Computed values

At the LAK ΔSCF on r2SCAN geometries level, an O atom (neighbours Ga at 1.81 Å (which has 4 O), Zn at 1.92 Å (4 O), Ga at 1.95 Å (5 O)) in Ga-Zn-O in the amorphous phase (Ga:Zn at. ratio 1:1) (defect-free, quenched sample 4) (remark: not checked against measurements; a learned potential made the glass) shows an O 1s XPS binding energy shift vs. the mean over O atoms in the defect-free film of -0.01 eV. According to optB88-vdW on rev-vdW-DF2 geometries, an ordered monolayer of the carboxylic acid C12H25NO2 (R-COOH → RCOO* + H*, R = 11-aminoundecyl, H* on a surface anion) on adsorbate-free α-Al2O3(0001) (5.11 molecules per nm², 1 per cell) (remark: not checked against measurements) has a ΔE_rxn per molecule (vs uncoated surface + gas, negative if favourable) of -3.62 eV. According to r2SCAN+rVV10, GaN(10-10) with one OH on each top Ga and one H on each top N, after 2.0 OH per nm² are replaced by Cl (0.99 nm² cell) has a HOMO level of the slab's upper half relative to vacuum of -7.03 eV and a LUMO energy of the top half of the slab with respect to the vacuum level of -4.10 eV. At the HISS level, C on O's site next to Sn on Hf's site in monoclinic HfO2 in P21/c (on the O site with 4 Hf neighbours at a mean 2.20 Å, net spin 2 μB at charge 0 and 1 μB at charge -1, in a metastable form at charge 0) (remark: one charge is never the lowest (negative U); such values missed their lab check) shows an Eem^vert (e⁻ capture, initial q = 0) of 2.19 eV and a vertical photoionization energy for electron emission from charge state -1 of 4.35 eV. According to PBEsol, the band of the Ge-Si stretch of SiH bonded to two Cl and Ge (one mode per cell) at the reacting site after the step SiH2Cl2(g) → SiHCl2* + H* (at the two atoms of one dimer (bare Ge and bare Ge)) on clean 2×1-reconstructed Ge(001) surface (2.6 nm² cell) (remark: the product may have lower forms) has a wave number (harmonic) of 338 cm-1. At the HSE06 level, Mg_Si-C_N in beta-trisilicon tetranitride in P63/m (charge 0, spin 1/2, on the N site with 3 Si at a mean 1.73 Å, about C1 symmetry, nucleus: Si with 4 N at 1.63 to 1.99 Å, 2.9 Å from the atom with the most spin) shows a ∫(ρ↑ − ρ↓) dV over the atom's Voronoi cell of 0.020 electrons, a local s-channel spin population (PAW-sphere projection) of 0.004 electrons, a p contribution to the site's PAW-sphere spin magnetisation of 0.011 electrons and a d-projected spin magnetization within the atom's PAW sphere of 0.001 electrons. According to r2SCAN+rVV10, the ligand transfer F* + Si(CH3)3(NMe2) → NMe2* + SiF(CH3)3, which hands NMe2 to a top Sc atom (originally bonded to 5 F) on ScF3(100) at its fivefold site (1.62 nm² cell) (remark: this method missed its lab check on barriers) has a barrier height measured from the adsorbed state of 1.88 eV, an ETS relative to the separated reactants of 0.10 eV and a reverse barrier from the adsorbed products of 0.63 eV. According to r2SCAN+rVV10, a surface Ir atom (bonded to 9 Ir, and to C and Co of the adsorbate; 0.1 Å above the adsorbate-free surface's top heavy atom) beside intact adsorbed CoCp2 on clean Ir(111) (coverage 0.98 per nm²) (remark: partly dissociated, with a bond stretched by over 18%; may be in another magnetic state) has a length of the shortest iridium–iridium bond of 2.70 Å, a longest Ir-Ir bond distance of 2.75 Å, an Ir–C bond length to the adsorbate of 2.48 Å and an Ir–Co bond length to the adsorbate of 2.89 Å. According to LC-ωPBE-D3(BJ)/SMD//B3LYP-D4 with no outer waters and a literature proton hydration energy, [Sn(C6H5N3)(H2O)3]2+ = [Sn(C6H5N3)(OH)(H2O)2]+ + H+ (aqueous) (ligand, in any protonation state: benzotriazole) (remark: the same calculation in ωB97M-V/SMD missed its lab check; the method's mean absolute error on like measurements is 4.1 log units) has a pK_a at 25 °C of 2.9. At the LC-ωPBE-D3(BJ)/SMD//B3LYP-D4 level, aqueous-phase Si–N bond cleavage by H2O in the silicon nitride model cluster Si(NH2)2(OH)-NHSiH3 (2 further explicit waters, in pure water, associative path) (remark: this method missed its lab check; the change with temperature is unreliable; ωB97M-V's Si-N barriers are far below those from measured etch rates) shows a log10 of the Eyring rate constant per bond (s⁻¹) in pure water at 80 °C of 2.8 and a log10 of the Eyring rate constant per bond (s⁻¹) in pure water at 160 °C of 2.9. According to transition-state theory with Eckart tunneling on PW6B95-D3(BJ)//ωB97X-D3(BJ), the gas-phase protolysis MoH(NH2)Cp2 + NH3 → Mo(NH2)2Cp2 + H2 (remark: the same calculation in ωB97M-V missed its lab check on rates) has a log10 of the high-pressure-limit rate constant (cm³ molecule⁻¹ s⁻¹) at 100 °C of -40.2, a log10 of the high-pressure-limit rate constant (cm³ molecule⁻¹ s⁻¹) at 200 °C of -34.6, a log10 of the high-pressure-limit rate constant (cm³ molecule⁻¹ s⁻¹) at 300 °C of -30.8 and a log10 of the high-pressure-limit rate constant (cm³ molecule⁻¹ s⁻¹) at 400 °C of -28.2. At the r2SCAN+rVV10 level, formerly bare NbN(100) after exchanging 10.3 N per nm² for F at 3 F per N (0.78 nm² cell) (remark: a rebuilt layer, which a real surface needn't reach; the slab may be too thin) shows a broken back-bond count per simulation cell of 16. According to HSE06, an O vacancy near the interface of amorphous Al2O3 on bixbyite In2O3(001) (1.1 Å into the amorphous Al2O3 from interface 2, at a site bonded to 3 Al + 1 In) (remark: one site in one model; one charge is only metastable; a nearby site is lower; a lower state of another sort isn't counted; not converged with the cell's size; a charge may be bound only by the small cell; a lower structure may be missing; this method missed its lab check) has an ε(+2/+1) above EV of bixbyite In2O3 of 4.31 eV, a transition level below conduction band of bixbyite In2O3 (+2/+1) of -1.71 eV, a (+2/+1) charge transition level above the VBM of amorphous Al2O3 of 3.89 eV and an Ec − E(+2/+1), amorphous Al2O3 of 1.54 eV. At the r2SCAN level, Vac_O-Al_Ga in β-gallium sesquioxide (on the O site with 3 Ga neighbours at a mean 1.91 Å and the Ga site with 6 O neighbours at a mean 2.00 Å, net spin 0 μB at charge +2 and 1 μB at charge +1, in a metastable form at charge +2) (remark: one charge is never the lowest (negative U); the pair isn't bound at some charges; one vibration describes it poorly; from an extrapolated curve; such barriers missed their lab check, and real ones can be far lower) shows a classical activation energy for electron capture at charge +2, from the CC diagram of 0.29 eV and an Eb (Marcus), electron capture, q = +2 of 0.17 eV. At the RPBE//rev-vdW-DF2 level, MoCp2Cl2 adsorbed on Mo(110) precovered with 11.4 Si per nm² (1.75 nm² cell) (remark: the same calculation in rev-vdW-DF2 missed its lab check on clean surfaces; the surface itself rearranges; an adsorbed state may be short-lived; it may split as it lands; the clean surface was searched harder than the layer; it binds differently on the clean surface) shows a change in adsorbate binding energy from the clean surface (positive = weakened, negative = strengthened) of 1.07 eV. At the PBEsol ΔSCF on r2SCAN+rVV10 geometries level, an F atom (bonded to 3 Pd of the surface) of reacted NF3 (split into F2N (on Pd) and F (on Pd)) on clean Pd(111) (coverage 0.95 per nm²) (remark: its lab check passed, but had no case like this; other products may be lower) shows a BE(F 1s) relative to the Fermi edge with single-line experimental calibration of 682.16 eV. At the r2SCAN+rVV10 on r2SCAN geometries level, the recoil ejection of Al from the surface of clean AlN(10-10) surface (kick along the outward normal to the Al atom, which has 4 Al-N bonds to the surface and lies 0.76 Å below the highest atom, 0.93 nm² cell at 0 K) (remark: not checked against measurements) shows an unrelaxed removal energy of neutral Al (all atoms fixed) of 14.04 eV. At the HSE06 on r2SCAN geometries level, an O atom (bonded to 2 In and 1 Ga; 3.47 Å from the defect) at interstitial H (charge -1; as a hydroxyl; nearest metals In at 2.1 Å, In at 2.4 Å, In at 2.4 Å, In at 2.7 Å and In at 2.8 Å) in In-Ga-O in the amorphous phase (In:Ga at. ratio 2:1) (remark: such values missed their lab check; a learned potential made the glass; the structure isn't a minimum in HSE06; it may ionize in a larger cell; metals trap two of the electrons, and in HSE06 such forms are almost never as stable as charge +1) shows a ¹⁷O C_Q of 5.06 MHz. According to HSE06 on r2SCAN geometries, the O atom (of those within 4 Å) whose 1s level changes most at an O vacancy holding one H (charge +1) in amorphous In-Ga-Zn oxide (In:Ga:Zn = 2:1:2) (remark: such values missed their lab check; a learned potential made the glass; some sites include a lasting rearrangement of the glass) has an absolute value of C_Q(¹⁷O), averaged over 21 sites of 3.56 MHz, a minimum magnitude of the ¹⁷O quadrupolar coupling constant C_Q over 21 sites of 1.59 MHz, an upper end of the range of ¹⁷O C_Q magnitudes across 21 sites of 6.26 MHz and a 1σ spread in the magnitude of C_Q(¹⁷O) across 21 sites of 1.32 MHz. At the HSE06 level, O_C-O_C in cubic carbon in Fd-3m (charge +1, spin 1/2, about Cs symmetry, nucleus: C with 4 C at 1.53 to 1.55 Å, 2.33 Å from the atom with the most spin, mean of 2 alike) shows a ¹³C hyperfine tensor eigenvalue with the smallest absolute value of 39.1 MHz, a principal ¹³C hyperfine coupling constant of intermediate magnitude of 39.4 MHz, a largest-magnitude principal value of the ¹³C hyperfine tensor of 52.3 MHz and a core-polarization correction to the ¹³C Fermi-contact hyperfine coupling of -3.53 MHz. At the rev-vdW-DF2 level, the band of the bend of OH bonded to Ir and Si (one mode per cell) at the reacting site after the step O-H* + Ir(EtCp)(cod) → O-Ir(cod)* + EtCpH (cod = 1,5-cyclooctadiene) on α-cristobalite SiO2(101) slab bearing 4.9 single silanols (≡Si-OH) per square nanometer of surface (1.6 nm² cell) (remark: not checked against measurements; the product may have lower forms) shows an IIR per cell (E ⊥ surface) of 70 km/mol. At the PBE0-D3(BJ) on r2SCAN+rVV10 geometries level, the reaction Si-O + H2S → Si-SH + H-O of one molecule with one Si-O bond in amorphous SiO2 with one OH group to six Si (modelled as Si36O75H6) (at one 1.61 Å bond picked as typical, with the attacked Si bonded to 4 O, and the leaving O to 2 Si at an angle of 156° to the bond) (remark: the same calculation in r2SCAN+rVV10 missed its lab check on reaction energies; the glass is a bond-switching model) shows a net reaction energy E_rxn (reference: molecule in vacuum and empty glass matrix, negative values favorable) of 1.16 eV. According to HSE06 ΔSCF, an O atom (bonded to 2 Si at 1.60 to 1.66 Å with an angle of 157°; 3.1 Å from the defect's centre; 0.7 Å into the amorphous SiO2 from the interface) at a Si dangling bond (backed by two Si and one Ge) (charge -1; 0.3 Å into the Si0.75Ge0.25 from the interface) in a stack of nitrided SiO2 on Si0.75Ge0.25(110) strained to silicon (remark: atoms' shifts narrowly missed their lab check; one small model of the interface) has an EB(O 1s, with defect) − EB(O 1s, same atom without defect) of -0.59 eV. At the HISS level, a-Sn-Zn-O (Sn:Zn = 1:2) containing an H_i defect (mean over samples) (remark: a learned potential made the glass; not checked against measurements) shows a position of the (+1/-1) defect level below the bottom of the conduction band (energetically most favourable site for each charge, hydride centres only at -1) of -0.45 eV.